Formula & Space group & Case & Functional & Remark & Result & experiment \\
\hline
Cu3Au-type PtCu₃ & - & substitutional Al impurity at the Cu site, 1 in 24 & DFT (r2SCAN) & - & a 3.688 Å; average nearest-neighbor distance at the 12-coordinate dopant site 2.616 Å; relative change in volume per atom 0.404 % & - \\
Pt₆Cu₅As & #71 & neutral Pt-on-Cu antisite (site 1 of 3), 36-atom cell, from the pure elements & hybrid DFT (HSE06) & doubtful: it includes the strain energy of another functional's geometry & energy of formation 0.23 eV & - \\
TiW₃ & #225 & (110) face, 4.4 Å film & DFT (PBEsol) & - & DOS near EF (about ±0.2 eV) 1.101 states/eV per atom & - \\
coesite (SiO2) & C2/c & - & EV93 & - & calculated max. energy gap near EF 6.431 eV; calculated ε(lowest unoccupied) − ε(highest occupied) 6.431 eV & SiO2 (phase not stated): band gap = 9.0 eV (indirect) \\
Ca₅ZnIn₄ & - & thin film exposing the (110) face, about 8 Å thick, with Al for the outermost In & DFT (r2SCAN) & - & DOS near EF (about ±0.2 eV) 0.645 states/eV per atom & - \\
HfCoNiGa & #216 & (110) face, 6.3 Å film & DFT (PBEsol) & - & E_surf 1.91 J/m^2 & - \\
Na₂PbMnCl₆ & #146 & neutral Mn-on-Cl antisite (site 2 of 2), 30-atom cell, from the pure elements & r2SCAN+rVV10 & - & energy of formation 5.32 eV & - \\
Sc6FeSe2 & P-62m & (10-10) surface, 6.3 Å film & hybrid DFT (HSE06) & doubtful: it includes the strain energy of another functional's geometry & E_surf 0.64 J/m^2 & - \\
PdZnF₄ & #82 & substitutional Cl impurity at the F site, 1 in 16 & DFT (PBEsol) & - & a 6.402 Å; lattice constant c 4.775 Å; average nearest-neighbor distance at the 2-coordinate dopant site 2.228 Å; relative change in volume per atom 5.408 % & - \\
TiNb₂Mo₃ & #123 & - & DFT (PBEsol) & - & formation energy -0.10 eV/atom & - \\
PtPd₃Ag₂ & #11 & (001) face, 8.4 Å film & DFT (PBEsol) & - & E_surf 1.61 J/m^2 & - \\
SrPt₂ZnIn & #119 & neutral In-on-Sr antisite, 25-atom cell & DFT (r2SCAN) & - & mean outward displacement of first-shell atoms from the defect site -0.023 Å; maximum host-atom displacement 0.185 Å & - \\